* CsKNb2O6 in R3m: HSE06 (remark: doubtful: the cell and its end members may not have kept one structure) ΔH$_{mix}$ relative to KNbO$_{3}$ (R3m) and CsNbO$_{3}$ (R3m) 25.94 meV atom⁻¹
* Cs2KNb3O9 in P3m1: HSE06 (remark: doubtful: it includes the strain energy of another functional's geometry) ΔH$_{mix}$ relative to KNbO$_{3}$ (R3m) and CsNbO$_{3}$ (R3m) 19.33 meV atom⁻¹